Relaxed structures from a DFT study of interstitial Li at the Ga core of the 90° Shockley partial in GaAs (F-43m)

They can include metastable forms and reference structures, such as a clean host or a free molecule. Learned potentials proposed many of the starting structures, and made any amorphous part.

The defect in the dipole's cell (As288Ga288Li, charge +2, net moment 1 μB), relaxed in r2SCAN:
577
Lattice="19.6274 -19.6999 0.0151 21.968 19.6999 -0.0305 0 0 16.0337" pbc="T T T"
As 15.679 -13.531 0.01
As 22.621 -13.535 0.006
Ga 17.999 -12.71 0.01
As 10.98 -10.258 0.021
As 17.969 -10.25 0.009
As 24.878 -10.235 0.001
Ga 20.288 -9.434 0.006
As 20.325 -6.975 0.008
As 27.202 -6.989 0.001
Ga 15.708 -6.151 0.006
Ga 22.643 -6.152 0.004
Ga 29.506 -6.2 0.02
Ga 8.589 -6.14 0.017
As 8.48 -3.679 0.009
As 15.836 -3.691 0.016
As 22.765 -3.692 0.003
As 29.563 -3.744 0.013
Ga 3.801 -2.872 0.008
Ga 18.199 -2.871 0.007
Ga 25.086 -2.863 -0.005
As 18.523 -0.425 0.024
Ga 1.093 0.419 0.014
Ga 7.863 0.429 0.016
Ga 20.855 0.426 -0.006
As 35.446 2.825 0.002
As 21.143 2.873 0
As 14.365 3.009 -0.009
Ga 23.478 3.709 -0.004
Ga 37.755 3.711 -0.014
Ga 16.653 3.76 0.007
As 30.602 6.102 0.03
As 16.713 6.19 0.007
As 23.583 6.162 -0.001
Ga 19.009 6.994 -0.001
Ga 25.914 6.972 0.002
Ga 32.939 6.951 -0.002
As 12.134 9.415 -0.013
As 19.024 9.438 0.003
As 25.946 9.433 -0.002
Ga 14.432 10.208 0.027
Ga 28.271 10.25 0.01
Ga 21.322 10.264 -0.006
As 21.279 12.718 -0.011
As 28.241 12.716 -0.009
Ga 16.689 13.464 -0.009
Ga 23.581 13.539 -0.015
As 23.468 15.995 -0.026
Ga 18.848 16.798 -0.022
As 3.437 -0.42 0.063
Ga 30.589 3.616 0.085
As 14.404 12.645 0.069
Ga 31.873 -3.017 0.216
Ga 13.929 0.639 0.3
As 32.432 -0.627 0.724
Ga 11.628 0.629 1.264
As 34.725 -0.618 1.74
As 12.227 -3.571 1.874
As 28.791 -0.477 1.948
Ga 24.33 0.427 1.934
As 10.982 2.945 1.876
Ga 6.49 3.755 1.947
Ga 8.702 7.017 1.944
As 16.982 -16.816 2.009
Ga 19.284 -15.982 2.012
As 19.169 -13.531 2.011
As 26.048 -13.507 1.989
Ga 14.47 -12.747 2.016
Ga 21.472 -12.71 2.007
As 14.466 -10.263 2.012
As 21.439 -10.257 2.007
As 28.307 -10.255 1.99
Ga 30.616 -9.506 2.002
Ga 9.815 -9.405 2.029
Ga 16.801 -9.437 2.016
Ga 23.74 -9.432 2.007
As 30.606 -7.081 2.009
As 16.842 -6.968 2.024
As 23.77 -6.981 2.007
As 9.825 -6.91 2.015
Ga 19.18 -6.155 2.014
Ga 26.074 -6.174 2.002
Ga 12.17 -6.064 1.957
As 5.014 -3.68 2.02
As 19.309 -3.693 2.022
As 26.167 -3.718 1.999
Ga 35.106 -3.037 2.008
Ga 21.648 -2.858 2.005
Ga 28.471 -2.933 2.013
Ga 14.673 -2.819 1.992
As 21.972 -0.41 1.989
Ga 4.62 0.431 2.047
Ga 39.271 0.432 1.969
As 4.238 2.876 1.994
As 17.716 2.875 2.012
As 24.639 2.873 1.989
Ga 34.155 3.571 2.007
Ga 20.026 3.704 2.008
Ga 27.012 3.668 1.998
Ga 13.222 3.84 1.967
As 27.089 6.137 2
As 34.101 6.071 1.994
As 20.129 6.156 2.005
As 13.274 6.25 2.001
Ga 29.437 6.937 2.04
Ga 15.581 6.993 2.012
Ga 22.438 6.987 2.003
As 15.583 9.424 2.026
As 22.471 9.444 2.001
As 29.461 9.425 2.013
Ga 17.874 10.243 2.009
Ga 24.786 10.266 2
As 17.833 12.689 2.007
As 24.757 12.727 1.993
Ga 20.117 13.523 1.996
Ga 27.073 13.556 1.998
As 20.005 15.977 1.982
Ga 22.283 16.815 1.978
As 21.96 19.272 1.982
Ga 32.891 -6.302 2.116
Ga 7.331 -2.822 2.058
As 15.18 -0.404 2.098
Ga 17.486 0.425 2.054
As 31.709 2.77 2.137
As 32.854 -3.872 2.24
As 7.021 -0.361 2.157
Ga 31.035 0.396 2.454
As 11.653 -0.355 3.625
Ga 11.14 -2.771 3.927
As 38.075 -0.43 3.911
Ga 27.647 0.404 3.903
Ga 35.691 0.415 3.877
Ga 9.887 3.816 3.909
As 9.852 6.24 3.94
As 20.441 -16.822 4.013
Ga 22.727 -15.985 4.013
As 15.675 -13.542 4.014
As 22.617 -13.539 4.011
Ga 17.997 -12.718 4.013
Ga 24.906 -12.718 4.005
As 10.981 -10.268 4.026
As 17.971 -10.259 4.014
As 24.866 -10.274 4.007
Ga 27.16 -9.476 3.998
Ga 13.302 -9.396 4.007
Ga 20.289 -9.44 4.011
As 20.328 -6.983 4.012
As 27.158 -7.044 4.006
As 13.323 -6.903 3.989
Ga 29.468 -6.334 4.012
Ga 22.642 -6.154 4.008
Ga 15.68 -6.116 4.024
Ga 8.664 -6.036 4.026
As 29.46 -3.92 4.001
As 36.237 -3.768 4.031
As 22.761 -3.699 4.005
As 15.776 -3.647 4.035
As 8.68 -3.525 4.022
Ga 3.784 -2.886 4.016
Ga 18.162 -2.85 4.021
Ga 25.077 -2.876 3.999
As 3.452 -0.429 4.008
As 25.347 -0.423 3.974
Ga 1.126 0.425 3.991
Ga 20.874 0.424 4.025
As 28.15 2.827 4.025
As 14.28 2.887 3.961
As 21.156 2.873 4.006
As 35.416 2.857 3.995
As 7.603 3.01 3.982
Ga 16.587 3.694 4.009
Ga 23.491 3.704 3.997
Ga 37.753 3.7 3.976
As 16.682 6.145 4.015
As 23.596 6.164 4.001
Ga 32.94 6.938 4.008
Ga 12.143 7.026 4.005
Ga 18.985 6.965 4.008
Ga 25.927 6.983 4.002
As 12.131 9.449 4.011
As 19.013 9.415 4.008
As 25.967 9.453 4
Ga 14.442 10.198 4.039
Ga 21.311 10.251 4.005
Ga 28.297 10.288 4.009
As 21.272 12.706 3.999
As 28.299 12.773 3.997
Ga 16.689 13.482 4.019
Ga 23.573 13.529 3.995
As 23.456 15.985 3.984
Ga 18.851 16.818 3.979
As 18.519 -0.407 4.081
Ga 13.999 0.432 4.067
Ga 30.571 3.608 4.133
As 30.596 6.094 4.073
As 14.423 12.625 4.079
Ga 31.669 -3.045 4.244
Ga 8.002 0.621 4.213
As 31.153 -0.64 4.772
Ga 10.395 0.633 5.46
As 28.85 -0.625 5.762
As 34.776 -0.482 5.925
Ga 39.248 0.422 5.923
As 10.944 2.967 5.921
As 16.96 -16.823 6.013
Ga 19.27 -15.993 6.015
As 19.159 -13.539 6.019
As 26.049 -13.503 6.019
Ga 14.507 -12.704 6.019
Ga 21.465 -12.72 6.018
As 21.43 -10.266 6.017
As 28.31 -10.257 6.001
As 14.484 -10.235 6.008
Ga 30.611 -9.48 6.031
Ga 9.815 -9.406 6.03
Ga 16.815 -9.426 6.016
Ga 23.731 -9.442 6.009
As 30.604 -7.052 6.039
As 16.854 -6.965 6.012
As 23.755 -6.994 6.013
As 9.825 -6.913 6.029
Ga 19.188 -6.153 6.014
Ga 26.06 -6.203 6.012
Ga 12.168 -6.064 6.01
As 26.128 -3.758 6.012
As 5.001 -3.702 6.013
As 19.316 -3.697 6.011
As 12.221 -3.568 6.004
Ga 28.427 -3.029 5.987
Ga 21.654 -2.864 6.01
Ga 35.079 -2.945 6.017
Ga 7.317 -2.85 6.011
As 21.986 -0.417 6.019
Ga 4.499 0.437 6.018
Ga 24.307 0.439 5.998
As 4.24 2.887 6.001
As 17.697 2.868 6.015
As 24.622 2.882 6.009
Ga 13.255 3.737 5.983
Ga 20.019 3.692 6.006
Ga 26.979 3.697 6.002
Ga 34.235 3.688 6.037
Ga 6.502 3.761 6.023
As 20.125 6.149 6.01
As 13.259 6.177 5.997
As 27.077 6.157 6.014
As 34.155 6.151 6.011
Ga 8.71 7.008 5.964
Ga 15.562 6.969 6.021
Ga 22.438 6.977 6.005
Ga 29.421 6.966 6.049
As 15.577 9.406 6.041
As 22.471 9.435 6.007
As 29.455 9.444 6.022
Ga 17.872 10.224 6.013
Ga 24.786 10.255 6.005
As 17.841 12.668 6.01
As 24.752 12.716 5.998
Ga 20.118 13.529 6.001
Ga 27.068 13.538 5.997
As 20.006 15.987 5.987
Ga 22.287 16.824 5.986
As 21.977 19.284 5.957
Ga 32.9 -6.29 6.093
Ga 14.634 -2.785 6.056
As 6.814 -0.416 6.084
Ga 17.319 0.427 6.069
As 32.867 -3.857 6.173
As 14.91 -0.332 6.193
As 31.909 2.823 6.151
Ga 32.551 0.441 6.46
As 10.172 -0.41 7.706
Ga 10.819 -2.809 7.919
As 25.507 -0.422 7.939
Ga 27.901 0.417 7.897
Ga 35.93 0.39 7.879
Ga 9.867 3.797 7.949
As 20.433 -16.824 8.018
Ga 22.72 -15.99 8.022
As 15.679 -13.53 8.026
As 22.623 -13.536 8.019
Ga 18 -12.709 8.026
Ga 24.903 -12.676 8.012
As 10.98 -10.257 8.038
As 17.969 -10.249 8.024
As 24.879 -10.235 8.013
Ga 13.312 -9.421 8.016
Ga 20.288 -9.433 8.022
Ga 27.182 -9.435 8.005
As 20.325 -6.975 8.023
As 27.202 -6.989 8.017
As 13.352 -6.943 7.993
Ga 22.642 -6.152 8.019
Ga 29.506 -6.2 8.037
Ga 8.593 -6.135 8.034
Ga 15.702 -6.144 8.017
As 36.228 -3.794 8.004
As 8.504 -3.674 8.037
As 15.829 -3.685 8.009
As 22.765 -3.692 8.018
As 29.563 -3.744 8.03
Ga 3.811 -2.871 8.027
Ga 18.192 -2.867 8.017
Ga 25.085 -2.863 8.01
As 18.527 -0.422 8.014
As 38.227 -0.437 7.96
Ga 1.119 0.421 8.016
Ga 20.854 0.426 8
As 35.446 2.826 8.018
As 7.629 2.895 8.007
As 21.144 2.872 8.014
As 28.187 2.855 7.983
As 14.368 3.007 8.017
Ga 23.477 3.709 8.011
Ga 37.756 3.712 8.002
Ga 16.653 3.762 8.02
As 30.602 6.102 8.047
As 9.842 6.221 7.967
As 16.715 6.192 8.025
As 23.584 6.163 8.015
Ga 12.142 6.992 8
Ga 19.011 6.996 8.016
Ga 25.914 6.973 8.018
Ga 32.939 6.952 8.016
As 12.135 9.418 8.006
As 19.026 9.441 8.02
As 25.947 9.435 8.015
Ga 14.432 10.21 8.045
Ga 21.324 10.266 8.011
Ga 28.272 10.252 8.026
As 21.283 12.721 8.006
As 28.245 12.719 8.011
Ga 16.689 13.465 8.008
Ga 23.585 13.543 8.003
As 23.475 16 7.991
Ga 18.849 16.798 7.994
As 3.479 -0.414 8.061
Ga 7.896 0.431 8.096
Ga 30.588 3.617 8.102
As 14.405 12.647 8.086
Ga 31.873 -3.017 8.233
Ga 13.911 0.627 8.286
As 32.431 -0.627 8.742
Ga 11.664 0.647 9.309
As 34.725 -0.618 9.756
As 12.244 -3.574 9.876
Ga 24.33 0.428 9.948
As 10.972 2.945 9.924
As 16.983 -16.816 10.023
Ga 19.286 -15.983 10.027
As 19.17 -13.531 10.025
As 26.041 -13.495 10.003
Ga 14.471 -12.746 10.032
Ga 21.473 -12.711 10.023
As 14.466 -10.261 10.026
As 21.439 -10.258 10.022
As 28.305 -10.25 10.007
Ga 30.616 -9.504 10.021
Ga 9.816 -9.401 10.046
Ga 16.802 -9.437 10.03
Ga 23.74 -9.431 10.021
As 30.606 -7.079 10.026
As 16.842 -6.967 10.034
As 23.769 -6.98 10.022
As 9.827 -6.906 10.034
Ga 19.18 -6.154 10.029
Ga 26.074 -6.173 10.018
Ga 12.174 -6.063 9.963
As 5.019 -3.677 10.041
As 19.309 -3.692 10.031
As 26.166 -3.717 10.016
Ga 35.106 -3.037 10.024
Ga 21.648 -2.858 10.019
Ga 28.47 -2.933 10.03
Ga 14.687 -2.818 9.994
As 28.79 -0.476 9.966
As 21.973 -0.41 9.999
Ga 17.511 0.422 10.046
Ga 39.278 0.433 9.977
As 4.229 2.875 10.012
As 17.724 2.875 10.023
As 24.639 2.873 10.004
Ga 34.156 3.571 10.024
Ga 20.03 3.705 10.021
Ga 27.013 3.669 10.014
Ga 6.472 3.771 9.977
Ga 13.216 3.836 9.988
As 27.089 6.138 10.017
As 34.102 6.072 10.011
As 13.275 6.248 10.023
As 20.132 6.157 10.021
Ga 8.697 7.024 9.965
Ga 15.581 6.993 10.029
Ga 22.441 6.989 10.02
As 15.584 9.425 10.044
As 22.473 9.446 10.018
As 29.462 9.427 10.03
Ga 17.875 10.244 10.025
Ga 24.787 10.268 10.017
As 17.833 12.69 10.023
As 24.759 12.729 10.011
Ga 20.118 13.525 10.012
Ga 27.075 13.56 10.016
As 20.006 15.978 9.998
Ga 22.284 16.816 9.993
As 21.971 19.275 9.983
Ga 32.891 -6.301 10.133
Ga 7.334 -2.806 10.075
As 15.219 -0.409 10.072
Ga 4.625 0.43 10.073
Ga 29.437 6.938 10.057
As 7.003 -0.351 10.206
As 31.709 2.77 10.154
As 32.854 -3.871 10.257
Ga 31.034 0.396 10.471
As 11.75 -0.358 11.665
Ga 11.163 -2.773 11.922
As 38.082 -0.429 11.923
Ga 27.645 0.405 11.92
Ga 35.695 0.415 11.892
Ga 9.847 3.822 11.945
As 20.434 -16.823 12.031
Ga 22.719 -15.987 12.033
As 15.677 -13.542 12.03
As 22.614 -13.54 12.028
Ga 17.999 -12.718 12.029
Ga 24.901 -12.712 12.022
As 10.982 -10.267 12.043
As 17.971 -10.259 12.029
As 24.863 -10.27 12.024
Ga 27.158 -9.473 12.016
Ga 13.304 -9.397 12.024
Ga 20.29 -9.44 12.027
As 20.328 -6.982 12.028
As 27.158 -7.042 12.023
As 13.327 -6.901 12.001
Ga 29.467 -6.333 12.029
Ga 22.642 -6.154 12.025
Ga 15.687 -6.124 12.038
Ga 8.667 -6.017 12.039
As 29.46 -3.919 12.018
As 36.237 -3.768 12.047
As 15.792 -3.654 12.035
As 22.76 -3.698 12.021
As 8.688 -3.503 12.044
Ga 3.775 -2.882 12.031
Ga 18.176 -2.854 12.036
Ga 25.076 -2.875 12.016
As 3.431 -0.426 12.023
As 25.344 -0.422 11.991
Ga 1.115 0.424 12.004
Ga 14.088 0.421 12.046
Ga 20.887 0.426 12.038
As 28.15 2.827 12.041
As 14.292 2.883 11.975
As 21.161 2.875 12.021
As 35.418 2.857 12.01
As 7.562 3.018 12
Ga 16.592 3.697 12.015
Ga 23.495 3.705 12.013
Ga 37.755 3.7 11.992
As 16.685 6.146 12.03
As 9.845 6.246 11.959
As 23.599 6.166 12.018
Ga 32.941 6.938 12.024
Ga 12.138 7.025 12.022
Ga 18.987 6.966 12.023
Ga 25.929 6.986 12.018
As 12.13 9.448 12.028
As 19.013 9.416 12.024
As 25.97 9.455 12.017
Ga 21.31 10.251 12.022
Ga 28.3 10.293 12.025
As 21.271 12.705 12.016
As 28.303 12.779 12.015
Ga 16.69 13.482 12.035
Ga 23.57 13.529 12.012
As 23.451 15.983 12
Ga 18.851 16.818 11.994
As 18.534 -0.41 12.084
Ga 30.571 3.608 12.149
As 30.597 6.095 12.089
Ga 14.441 10.198 12.056
As 14.423 12.625 12.096
Ga 31.668 -3.044 12.261
Ga 7.994 0.626 12.275
As 31.153 -0.64 12.789
Ga 10.219 0.656 13.286
As 28.85 -0.624 13.779
As 34.78 -0.481 13.94
Ga 39.245 0.421 13.941
As 10.937 2.933 13.921
As 16.958 -16.824 14.031
Ga 19.268 -15.994 14.034
As 19.159 -13.539 14.037
As 26.04 -13.493 14.039
Ga 14.508 -12.705 14.035
Ga 21.465 -12.72 14.035
As 21.43 -10.265 14.035
As 28.308 -10.254 14.019
As 14.485 -10.235 14.025
Ga 30.61 -9.479 14.047
Ga 9.817 -9.407 14.046
Ga 16.817 -9.428 14.033
Ga 23.731 -9.443 14.028
As 16.857 -6.966 14.03
As 23.755 -6.994 14.032
As 9.823 -6.908 14.043
Ga 19.191 -6.154 14.033
Ga 26.06 -6.202 14.029
Ga 12.175 -6.096 14.033
As 26.127 -3.757 14.029
As 4.99 -3.707 14.026
As 19.319 -3.697 14.031
As 12.228 -3.576 14.028
Ga 28.426 -3.028 14.004
Ga 21.657 -2.863 14.029
Ga 35.08 -2.945 14.034
Ga 7.29 -2.822 14.02
As 21.983 -0.416 14.041
Ga 24.306 0.439 14.018
As 4.224 2.881 14.024
As 17.704 2.886 14.03
As 24.622 2.883 14.027
Ga 13.234 3.721 13.986
Ga 20.031 3.697 14.023
Ga 26.98 3.697 14.019
Ga 6.479 3.773 14.026
As 13.258 6.166 14.01
As 20.128 6.153 14.027
As 27.078 6.158 14.03
As 34.156 6.15 14.027
Ga 8.703 7.013 13.979
Ga 15.558 6.963 14.036
Ga 22.44 6.978 14.022
As 22.47 9.435 14.023
As 29.456 9.445 14.038
Ga 17.87 10.221 14.029
Ga 24.785 10.253 14.021
As 17.839 12.666 14.027
As 24.749 12.712 14.014
Ga 20.116 13.527 14.018
Ga 27.062 13.537 14.011
As 20.003 15.985 14.004
Ga 22.283 16.824 14.003
As 21.971 19.284 13.975
As 30.604 -7.052 14.056
Ga 32.9 -6.29 14.11
Ga 14.691 -2.819 14.071
As 6.724 -0.41 14.088
Ga 4.445 0.422 14.058
Ga 17.398 0.449 14.088
Ga 34.236 3.687 14.053
Ga 29.422 6.967 14.065
As 15.575 9.402 14.057
As 32.868 -3.857 14.19
As 14.98 -0.339 14.214
As 31.91 2.822 14.168
Li 12.39 -0.811 14.25
Ga 32.553 0.441 14.476
As 10.164 -0.403 15.645
Ga 27.901 0.417 15.915
Ga 35.93 0.39 15.897
Ga 9.867 3.792 15.933
As 20.429 -16.824 16.041
Ga 22.716 -15.989 16.038
Ga 24.901 -12.676 16.034
Ga 13.312 -9.425 16.035
Ga 27.181 -9.435 16.024
As 13.356 -6.945 16.021
As 36.228 -3.795 16.021
Ga 10.784 -2.821 15.966
As 25.507 -0.422 15.957
As 38.227 -0.438 15.98
As 7.627 2.896 15.999
As 28.187 2.855 16
As 9.84 6.217 15.976
Ga 12.14 6.988 16.009
